Relaxed structures from a DFT study of Rh(acac)(CO)2 adsorbed on Rh(211) precovered with 5.6 CH3 per nm²

They can include metastable forms and reference structures, such as a clean host or a free molecule. Learned potentials proposed many of the starting structures, and made any amorphous part.

A slab (C17H37O4Rh121), relaxed in rev-vdW-DF2 with the first 60 atoms held:
179
Lattice="13.4753 0 0 -2.6951 13.2031 0 0 0 25" pbc="T T F"
Rh 6.738 0 6
Rh -0.27 1.32 6
Rh 6.199 2.641 6
Rh -0.808 3.961 6
Rh 5.66 5.281 6
Rh -1.347 6.601 6
Rh 5.121 7.922 6
Rh -1.887 9.242 6
Rh 4.582 10.562 6
Rh -2.426 11.883 6
Rh 2.156 0.44 6.778
Rh 8.624 1.76 6.778
Rh 1.617 3.081 6.778
Rh 8.085 4.401 6.778
Rh 1.078 5.721 6.778
Rh 7.546 7.042 6.778
Rh 0.539 8.362 6.778
Rh 7.007 9.682 6.778
Rh 0 11.002 6.778
Rh 6.468 12.323 6.778
Rh 11.05 0.88 7.556
Rh 4.043 2.2 7.556
Rh 10.511 3.521 7.556
Rh 3.504 4.841 7.556
Rh 9.972 6.161 7.556
Rh 2.965 7.482 7.556
Rh 9.433 8.802 7.556
Rh 2.426 10.122 7.556
Rh 8.894 11.443 7.556
Rh 1.887 12.763 7.556
Rh 0 0 8.334
Rh 6.468 1.32 8.334
Rh -0.539 2.641 8.334
Rh 5.929 3.961 8.334
Rh -1.078 5.281 8.334
Rh 5.39 6.601 8.334
Rh -1.617 7.922 8.334
Rh 4.851 9.242 8.334
Rh -2.156 10.562 8.334
Rh 4.312 11.883 8.334
Rh 8.894 0.44 9.112
Rh 1.887 1.76 9.112
Rh 8.355 3.081 9.112
Rh 1.347 4.401 9.112
Rh 7.816 5.721 9.112
Rh 0.808 7.042 9.112
Rh 7.277 8.362 9.112
Rh 0.27 9.682 9.112
Rh 6.738 11.002 9.112
Rh -0.269 12.323 9.112
Rh 4.312 0.88 9.89
Rh 10.78 2.2 9.89
Rh 3.773 3.521 9.89
Rh 10.241 4.841 9.89
Rh 3.234 6.161 9.89
Rh 9.702 7.482 9.89
Rh 2.695 8.802 9.89
Rh 9.163 10.122 9.89
Rh 2.156 11.443 9.89
Rh 8.624 12.763 9.89
Rh 13.195 1.312 10.635
Rh 6.193 2.645 10.644
Rh 12.657 3.961 10.634
Rh 5.112 7.92 10.646
Rh 4.565 10.564 10.647
Rh 6.73 -0.001 10.651
Rh 5.647 5.28 10.658
Rh 12.116 6.614 10.652
Rh 11.576 9.251 10.665
Rh 11.044 11.88 10.653
Rh 2.131 0.435 11.428
Rh 8.591 1.761 11.416
Rh 1.59 3.07 11.412
Rh 8.062 4.409 11.448
Rh 1.064 5.715 11.436
Rh 7.534 7.036 11.418
Rh 0.531 8.372 11.426
Rh 6.993 9.676 11.424
Rh 6.438 12.307 11.419
Rh -0.027 11.008 11.451
Rh 11.041 0.871 12.177
Rh 4.035 2.204 12.183
Rh 10.501 3.517 12.169
Rh 3.498 4.85 12.232
Rh 9.982 6.166 12.197
Rh 2.984 7.473 12.197
Rh 9.462 8.795 12.214
Rh 2.42 10.118 12.21
Rh 8.878 11.45 12.217
Rh 1.883 12.765 12.176
Rh 12.391 5.276 12.948
Rh 13.466 0.006 12.982
Rh 6.449 1.311 13.008
Rh 12.889 2.638 12.957
Rh 5.939 3.966 13.002
Rh 5.399 6.623 13.02
Rh -1.604 7.946 13.019
Rh 4.836 9.244 12.997
Rh 11.303 10.57 13.027
Rh 4.287 11.879 13.034
Rh 8.842 0.426 13.67
Rh 1.297 4.395 13.741
Rh 0.799 7.054 13.717
Rh 7.292 8.384 13.684
Rh 1.816 1.818 13.752
Rh 8.329 3.063 13.81
Rh 7.801 5.7 13.755
Rh 0.262 9.721 13.832
Rh 6.682 10.982 13.82
Rh -0.332 12.398 13.814
Rh 4.266 0.932 14.444
Rh 10.719 2.112 14.442
Rh 3.834 3.538 14.43
Rh 2.681 8.797 14.441
Rh 8.592 12.757 14.425
Rh 10.286 4.727 14.48
Rh 3.221 6.144 14.528
Rh 9.095 10.131 14.494
Rh 2.1 11.51 14.457
Rh 9.651 7.443 14.609
Rh -1.283 6.435 15.345
C 1.038 2.806 15.472
H 0.767 3.913 15.56
H 7.325 5.9 15.631
H 0.085 2.303 15.682
C 7.857 2.922 15.848
H 4.981 10.563 15.804
C 6.023 10.9 15.8
C -1.132 12.61 15.751
H 0.901 0.273 15.856
C 8.227 6.532 15.939
C -0.07 9.678 15.899
H -1.706 11.695 15.921
H 6.941 3.508 16.005
H -1.161 9.68 16.005
H 7.674 1.862 16.081
C 11.404 4.77 16.103
H 5.55 8.011 16.079
C 11.062 1.047 16.214
C 4.389 2.096 16.18
C 10.806 7.542 16.243
H 6.101 11.907 16.24
H 1.769 2.63 16.272
H 4.231 3.228 16.298
H 0.372 8.768 16.309
H 8.694 13.164 16.33
H 7.77 7.401 16.434
O 2.931 8.485 16.412
H 6.655 10.196 16.355
H 0.362 10.558 16.388
C 2.764 11.943 16.364
H 3.66 12.578 16.355
H 8.671 3.308 16.478
O 0.554 6.66 16.539
C 3.553 7.324 16.476
C 9.245 10.369 16.543
H -0.296 12.683 16.46
H 5.402 1.93 16.572
H 11.853 1.617 16.723
H 8.77 5.915 16.666
C 2.857 6.067 16.686
H 10.109 1.123 16.761
H 3.622 1.638 16.827
H 5.478 6.39 16.843
C 5.02 7.387 16.816
H 10.303 10.461 16.822
H 2.991 10.949 16.779
H 8.676 11.239 16.894
H 1.954 12.423 16.933
H 8.825 9.457 16.989
O 11.535 4.171 17.12
H 3.489 5.301 17.145
C 1.451 5.955 17.059
O 10.739 7.9 17.367
H 5.13 7.863 17.807
H 0.082 4.619 18.057
H 1.822 4.172 18.246
C 1.104 4.999 18.169
H 1.148 5.566 19.116

A slab (C17H37O4Rh121), relaxed in rev-vdW-DF2 with the first 60 atoms held:
179
Lattice="13.4753 0 0 -2.6951 13.2031 0 0 0 25" pbc="T T F"
Rh 6.738 0 6
Rh -0.27 1.32 6
Rh 6.199 2.641 6
Rh -0.808 3.961 6
Rh 5.66 5.281 6
Rh -1.347 6.601 6
Rh 5.121 7.922 6
Rh -1.887 9.242 6
Rh 4.582 10.562 6
Rh -2.426 11.883 6
Rh 2.156 0.44 6.778
Rh 8.624 1.76 6.778
Rh 1.617 3.081 6.778
Rh 8.085 4.401 6.778
Rh 1.078 5.721 6.778
Rh 7.546 7.042 6.778
Rh 0.539 8.362 6.778
Rh 7.007 9.682 6.778
Rh 0 11.002 6.778
Rh 6.468 12.323 6.778
Rh 11.05 0.88 7.556
Rh 4.043 2.2 7.556
Rh 10.511 3.521 7.556
Rh 3.504 4.841 7.556
Rh 9.972 6.161 7.556
Rh 2.965 7.482 7.556
Rh 9.433 8.802 7.556
Rh 2.426 10.122 7.556
Rh 8.894 11.443 7.556
Rh 1.887 12.763 7.556
Rh 0 0 8.334
Rh 6.468 1.32 8.334
Rh -0.539 2.641 8.334
Rh 5.929 3.961 8.334
Rh -1.078 5.281 8.334
Rh 5.39 6.601 8.334
Rh -1.617 7.922 8.334
Rh 4.851 9.242 8.334
Rh -2.156 10.562 8.334
Rh 4.312 11.883 8.334
Rh 8.894 0.44 9.112
Rh 1.887 1.76 9.112
Rh 8.355 3.081 9.112
Rh 1.347 4.401 9.112
Rh 7.816 5.721 9.112
Rh 0.808 7.042 9.112
Rh 7.277 8.362 9.112
Rh 0.27 9.682 9.112
Rh 6.738 11.002 9.112
Rh -0.269 12.323 9.112
Rh 4.312 0.88 9.89
Rh 10.78 2.2 9.89
Rh 3.773 3.521 9.89
Rh 10.241 4.841 9.89
Rh 3.234 6.161 9.89
Rh 9.702 7.482 9.89
Rh 2.695 8.802 9.89
Rh 9.163 10.122 9.89
Rh 2.156 11.443 9.89
Rh 8.624 12.763 9.89
Rh 13.193 1.312 10.637
Rh 6.192 2.645 10.643
Rh 12.66 3.961 10.632
Rh 5.112 7.918 10.647
Rh 4.564 10.564 10.646
Rh 11.045 11.877 10.649
Rh 5.647 5.28 10.659
Rh 12.118 6.609 10.656
Rh 11.578 9.246 10.664
Rh 4.035 13.201 10.651
Rh 2.131 0.443 11.436
Rh 8.59 1.761 11.418
Rh 1.587 3.086 11.412
Rh 8.064 4.407 11.449
Rh 1.061 5.727 11.426
Rh 7.535 7.034 11.418
Rh 0.531 8.363 11.433
Rh 6.992 9.674 11.423
Rh -0.026 11 11.45
Rh 6.437 12.306 11.419
Rh 11.039 0.869 12.175
Rh 4.045 2.208 12.179
Rh 10.507 3.515 12.168
Rh 3.489 4.849 12.236
Rh 9.986 6.163 12.2
Rh 2.983 7.469 12.197
Rh 9.46 8.792 12.213
Rh 2.42 10.115 12.209
Rh 8.876 11.447 12.215
Rh 1.881 12.76 12.175
Rh 6.449 1.308 13.007
Rh 12.897 2.632 12.966
Rh 5.938 3.968 12.999
Rh -1.071 5.256 12.959
Rh 5.398 6.621 13.021
Rh -1.606 7.938 13.014
Rh 4.836 9.242 12.995
Rh 11.302 10.559 13.024
Rh 4.285 11.877 13.032
Rh 10.767 13.193 12.977
Rh 8.843 0.425 13.674
Rh 1.83 1.77 13.699
Rh 0.804 7.029 13.731
Rh 7.287 8.386 13.681
Rh 8.329 3.057 13.815
Rh 1.311 4.351 13.777
Rh 7.799 5.695 13.755
Rh 0.267 9.707 13.832
Rh 6.68 10.983 13.819
Rh -0.336 12.372 13.816
Rh 4.266 0.926 14.442
Rh 10.725 2.118 14.436
Rh 3.839 3.538 14.43
Rh 2.694 8.796 14.438
Rh 8.595 12.76 14.424
Rh 10.273 4.728 14.478
Rh 3.22 6.137 14.539
Rh 9.091 10.133 14.493
Rh 2.096 11.505 14.456
Rh 9.636 7.45 14.609
Rh 12.141 6.461 15.35
C 1.071 3.228 15.548
H 1.126 2.102 15.574
H 7.321 5.9 15.633
C -1.167 12.59 15.735
H 0.77 0.179 15.796
C 7.845 2.895 15.848
H 0.04 3.458 15.848
H 4.961 10.57 15.793
C 6.01 10.883 15.794
C 8.216 6.539 15.942
C -0.046 9.685 15.903
H 6.919 3.466 16.002
H -1.136 9.644 16.016
H -1.651 11.634 15.951
H 7.675 1.831 16.078
C 11.335 4.826 16.139
H 5.564 7.965 16.093
C 11.283 1.116 16.184
C 4.33 2.1 16.181
H 6.111 11.882 16.249
H 11.459 0.002 16.334
H 4.278 3.244 16.287
H 1.794 3.573 16.297
C 10.776 7.578 16.255
H 0.433 8.8 16.326
H 6.624 10.157 16.339
O 0.549 6.69 16.418
H 7.754 7.406 16.435
O 2.955 8.487 16.408
H 0.353 10.589 16.376
C 2.754 11.947 16.363
H 3.654 12.578 16.355
H -0.354 12.785 16.45
H 12.2 1.604 16.543
H 8.649 3.292 16.483
C 3.556 7.313 16.474
C 9.21 10.405 16.539
H 5.314 1.859 16.609
H 8.763 5.927 16.672
C 2.825 6.076 16.69
H 10.424 1.348 16.835
H 3.506 1.713 16.804
C 5.02 7.349 16.826
H 10.264 10.525 16.828
H 2.977 10.954 16.782
H 5.46 6.344 16.852
H 8.617 11.265 16.875
H 1.943 12.431 16.927
H 8.807 9.488 16.99
C 1.412 6.04 17.054
O 11.428 4.255 17.176
H 3.425 5.305 17.185
O 10.699 7.945 17.375
H 5.133 7.821 17.818
H -0.01 4.86 18.162
C 1.002 5.269 18.277
H 1.716 4.476 18.533
H 0.978 5.982 19.121

A slab (C17H37O4Rh121), relaxed in rev-vdW-DF2 with the first 60 atoms held:
179
Lattice="13.4753 0 0 -2.6951 13.2031 0 0 0 25" pbc="T T F"
Rh 6.738 0 6
Rh -0.27 1.32 6
Rh 6.199 2.641 6
Rh -0.808 3.961 6
Rh 5.66 5.281 6
Rh -1.347 6.601 6
Rh 5.121 7.922 6
Rh -1.887 9.242 6
Rh 4.582 10.562 6
Rh -2.426 11.883 6
Rh 2.156 0.44 6.778
Rh 8.624 1.76 6.778
Rh 1.617 3.081 6.778
Rh 8.085 4.401 6.778
Rh 1.078 5.721 6.778
Rh 7.546 7.042 6.778
Rh 0.539 8.362 6.778
Rh 7.007 9.682 6.778
Rh 0 11.002 6.778
Rh 6.468 12.323 6.778
Rh 11.05 0.88 7.556
Rh 4.043 2.2 7.556
Rh 10.511 3.521 7.556
Rh 3.504 4.841 7.556
Rh 9.972 6.161 7.556
Rh 2.965 7.482 7.556
Rh 9.433 8.802 7.556
Rh 2.426 10.122 7.556
Rh 8.894 11.443 7.556
Rh 1.887 12.763 7.556
Rh 0 0 8.334
Rh 6.468 1.32 8.334
Rh -0.539 2.641 8.334
Rh 5.929 3.961 8.334
Rh -1.078 5.281 8.334
Rh 5.39 6.601 8.334
Rh -1.617 7.922 8.334
Rh 4.851 9.242 8.334
Rh -2.156 10.562 8.334
Rh 4.312 11.883 8.334
Rh 8.894 0.44 9.112
Rh 1.887 1.76 9.112
Rh 8.355 3.081 9.112
Rh 1.347 4.401 9.112
Rh 7.816 5.721 9.112
Rh 0.808 7.042 9.112
Rh 7.277 8.362 9.112
Rh 0.27 9.682 9.112
Rh 6.738 11.002 9.112
Rh -0.269 12.323 9.112
Rh 4.312 0.88 9.89
Rh 10.78 2.2 9.89
Rh 3.773 3.521 9.89
Rh 10.241 4.841 9.89
Rh 3.234 6.161 9.89
Rh 9.702 7.482 9.89
Rh 2.695 8.802 9.89
Rh 9.163 10.122 9.89
Rh 2.156 11.443 9.89
Rh 8.624 12.763 9.89
Rh 12.124 6.604 10.633
Rh 5.113 7.912 10.631
Rh 11.577 9.237 10.645
Rh 6.711 0 10.662
Rh 13.185 1.317 10.653
Rh 6.183 2.644 10.662
Rh 12.651 3.953 10.662
Rh 5.652 5.267 10.665
Rh 4.559 10.556 10.661
Rh 11.036 11.887 10.658
Rh 2.137 0.451 11.441
Rh 8.601 1.755 11.407
Rh 1.598 3.074 11.415
Rh 8.063 4.385 11.429
Rh 1.053 5.722 11.41
Rh 7.521 7.034 11.42
Rh 0.52 8.357 11.417
Rh 6.974 9.666 11.408
Rh -0.021 11.003 11.405
Rh 6.431 12.315 11.395
Rh 11.041 0.869 12.224
Rh 4.036 2.23 12.236
Rh 10.52 3.52 12.192
Rh 3.507 4.856 12.194
Rh 9.966 6.171 12.179
Rh 2.958 7.485 12.176
Rh 9.412 8.802 12.21
Rh 2.432 10.127 12.2
Rh 8.892 11.423 12.172
Rh 1.89 12.767 12.205
Rh 6.461 1.334 13.015
Rh -0.539 2.649 12.998
Rh -1.079 5.304 12.994
Rh 5.37 6.631 12.972
Rh -1.613 7.931 12.989
Rh 4.824 9.214 13.01
Rh -2.143 10.558 13.003
Rh 10.763 13.176 12.986
Rh 4.3 11.87 13.106
Rh 5.966 3.974 13.195
Rh 8.863 0.412 13.658
Rh 1.298 4.411 13.665
Rh 7.823 5.731 13.72
Rh 0.266 9.682 13.689
Rh 6.734 10.979 13.67
Rh -0.271 12.31 13.717
Rh 8.449 3.031 13.782
Rh 0.755 7.042 13.811
Rh 7.234 8.362 13.815
Rh 1.814 1.744 13.927
Rh 3.676 3.527 14.442
Rh 9.708 7.512 14.433
Rh 9.169 10.107 14.436
Rh 4.299 0.902 14.468
Rh 10.26 4.944 14.451
Rh 3.148 6.122 14.461
Rh 2.651 8.749 14.456
Rh 8.501 12.694 14.517
Rh 10.861 2.298 14.577
Rh 2.04 11.416 14.563
C 6.351 4.68 15.173
C 4.475 11.835 15.175
H 5.503 5.283 15.517
H 7.268 5.314 15.478
H 5.155 11.025 15.502
Rh 13.106 1.042 15.584
H 4.821 12.807 15.57
C 1.567 1.793 15.811
C 8.752 2.554 15.83
C 12.313 2.876 15.766
H 6.48 3.781 15.787
C 0.128 6.952 15.805
C 6.787 8.251 15.849
H 3.52 11.624 15.762
H -0.759 7.592 15.908
H 7.962 1.817 16.05
H -0.128 5.909 16.027
H 6.037 7.46 15.981
O -2.091 12.392 16.111
H 9.699 2.093 16.239
C 3.123 4.987 16.235
C 10.147 6.115 16.2
H 6.366 9.209 16.189
H -1.334 9.82 16.19
H 10.011 7.253 16.312
C 9.243 11.361 16.33
C 5.058 1.248 16.355
H 8.592 3.47 16.416
H 3.454 3.909 16.379
H 7.684 8.014 16.442
C 3.371 8.683 16.391
C 10.688 11.372 16.412
H 5.987 0.678 16.497
H 5.246 2.313 16.547
O 12.58 3.75 16.523
H 0.929 7.298 16.469
C 1.181 11.299 16.48
H 2.096 5.016 16.626
H 3.964 7.783 16.595
H 3.987 9.571 16.584
H 0.306 11.955 16.56
H 11.125 5.924 16.664
H 0.891 10.261 16.685
H 8.755 10.44 16.698
C 8.466 12.574 16.697
H 9.325 5.683 16.793
O 1.927 1.976 16.92
H 3.811 5.559 16.881
C -2.05 10.178 16.948
O 11.773 0.487 17.045
H 4.269 0.882 17.029
H 2.473 8.698 17.029
H 6.648 11.443 17.044
H 9.175 0.014 17.243
H 10.746 9.359 17.217
H 1.955 11.616 17.195
C 7.144 12.357 17.392
H -1.469 10.487 17.832
H 7.335 12.265 18.476

A slab (C17H37O4Rh121), relaxed in rev-vdW-DF2 with the first 60 atoms held:
179
Lattice="13.4753 0 0 -2.6951 13.2031 0 0 0 25" pbc="T T F"
Rh 6.738 0 6
Rh -0.27 1.32 6
Rh 6.199 2.641 6
Rh -0.808 3.961 6
Rh 5.66 5.281 6
Rh -1.347 6.601 6
Rh 5.121 7.922 6
Rh -1.887 9.242 6
Rh 4.582 10.562 6
Rh -2.426 11.883 6
Rh 2.156 0.44 6.778
Rh 8.624 1.76 6.778
Rh 1.617 3.081 6.778
Rh 8.085 4.401 6.778
Rh 1.078 5.721 6.778
Rh 7.546 7.042 6.778
Rh 0.539 8.362 6.778
Rh 7.007 9.682 6.778
Rh 0 11.002 6.778
Rh 6.468 12.323 6.778
Rh 11.05 0.88 7.556
Rh 4.043 2.2 7.556
Rh 10.511 3.521 7.556
Rh 3.504 4.841 7.556
Rh 9.972 6.161 7.556
Rh 2.965 7.482 7.556
Rh 9.433 8.802 7.556
Rh 2.426 10.122 7.556
Rh 8.894 11.443 7.556
Rh 1.887 12.763 7.556
Rh 0 0 8.334
Rh 6.468 1.32 8.334
Rh -0.539 2.641 8.334
Rh 5.929 3.961 8.334
Rh -1.078 5.281 8.334
Rh 5.39 6.601 8.334
Rh -1.617 7.922 8.334
Rh 4.851 9.242 8.334
Rh -2.156 10.562 8.334
Rh 4.312 11.883 8.334
Rh 8.894 0.44 9.112
Rh 1.887 1.76 9.112
Rh 8.355 3.081 9.112
Rh 1.347 4.401 9.112
Rh 7.816 5.721 9.112
Rh 0.808 7.042 9.112
Rh 7.277 8.362 9.112
Rh 0.27 9.682 9.112
Rh 6.738 11.002 9.112
Rh -0.269 12.323 9.112
Rh 4.312 0.88 9.89
Rh 10.78 2.2 9.89
Rh 3.773 3.521 9.89
Rh 10.241 4.841 9.89
Rh 3.234 6.161 9.89
Rh 9.702 7.482 9.89
Rh 2.695 8.802 9.89
Rh 9.163 10.122 9.89
Rh 2.156 11.443 9.89
Rh 8.624 12.763 9.89
Rh 6.727 0 10.647
Rh 13.194 1.306 10.648
Rh 6.196 2.646 10.642
Rh 12.654 3.954 10.632
Rh 5.112 7.923 10.645
Rh 4.565 10.567 10.644
Rh 5.646 5.28 10.656
Rh 12.114 6.606 10.652
Rh 11.577 9.246 10.65
Rh 11.036 11.888 10.663
Rh 2.117 0.44 11.422
Rh 8.601 1.763 11.412
Rh 1.596 3.076 11.4
Rh 8.057 4.411 11.449
Rh 1.059 5.714 11.434
Rh 7.532 7.036 11.414
Rh 0.532 8.365 11.422
Rh 6.989 9.679 11.425
Rh -0.02 11.005 11.431
Rh 6.438 12.309 11.418
Rh 11.065 0.85 12.19
Rh 4.03 2.22 12.185
Rh 10.503 3.493 12.191
Rh 3.501 4.874 12.206
Rh 9.98 6.165 12.199
Rh 2.979 7.473 12.196
Rh 9.459 8.793 12.212
Rh 2.42 10.113 12.209
Rh 8.887 11.434 12.207
Rh 1.872 12.792 12.205
Rh 12.917 2.635 12.945
Rh 6.471 1.326 12.989
Rh 5.922 3.97 13.012
Rh 12.396 5.269 12.955
Rh 5.399 6.628 13.017
Rh -1.605 7.936 13.01
Rh 4.826 9.246 12.99
Rh 11.302 10.535 12.985
Rh 4.281 11.881 13.019
Rh -2.693 13.187 13.2
Rh 8.832 0.433 13.665
Rh 1.317 4.402 13.733
Rh 0.794 7.051 13.721
Rh 7.274 8.385 13.68
Rh -0.263 12.364 13.735
Rh 1.836 1.843 13.753
Rh 8.315 3.073 13.81
Rh 7.797 5.708 13.753
Rh 0.257 9.716 13.828
Rh 6.654 10.988 13.824
Rh 4.334 0.923 14.431
Rh 10.741 2.155 14.419
Rh 3.818 3.504 14.444
Rh 2.669 8.786 14.443
Rh 10.272 4.746 14.473
Rh 3.232 6.144 14.516
Rh 9.056 10.123 14.484
Rh 2.121 11.493 14.461
Rh 8.463 12.772 14.476
Rh 9.638 7.464 14.612
C -2.047 12.723 15.18
Rh -1.313 6.475 15.349
C 0.957 2.771 15.458
H 10.859 11.854 15.531
H -0.962 12.46 15.483
H -0.074 2.41 15.592
H 0.887 3.894 15.611
H 7.312 5.933 15.628
H 0.447 0.399 15.802
C 7.882 2.905 15.85
H 4.927 10.436 15.76
C 5.915 10.908 15.78
C 8.221 6.55 15.944
H -1.32 9.793 15.915
C -0.224 9.813 15.864
H 7.474 1.898 16.028
H 7.124 3.666 16.08
C 11.381 4.815 16.102
H 5.558 7.999 16.1
C 10.997 0.764 16.225
C 4.358 2.472 16.191
H 5.829 11.932 16.174
H 4.506 1.349 16.336
H 1.608 2.426 16.276
C 10.777 7.579 16.257
H 0.159 10.728 16.334
H 10.805 1.88 16.359
O 2.938 8.494 16.413
H 0.217 8.937 16.352
H 6.609 10.321 16.392
C 2.666 11.854 16.419
H 8.77 3.07 16.475
O 0.555 6.73 16.489
C 3.552 7.328 16.475
H 7.773 7.416 16.451
C 9.14 10.384 16.541
H 3.534 12.525 16.48
H 5.292 2.922 16.554
H 10.153 0.289 16.749
H 8.762 5.919 16.662
C 2.839 6.078 16.671
H 11.946 0.592 16.756
C 5.016 7.378 16.829
H 2.914 10.855 16.809
H 8.656 11.321 16.847
H 3.514 2.704 16.863
H 5.464 6.377 16.858
H 10.188 10.366 16.872
C 1.427 6.002 17.025
H 8.61 9.53 16.986
H 1.809 12.273 16.968
O 11.503 4.204 17.115
H 3.451 5.298 17.132
O 10.699 7.941 17.378
H 5.12 7.851 17.822
H 0.021 4.687 18.004
C 1.042 5.065 18.137
H 1.752 4.236 18.247
H 1.061 5.646 19.076
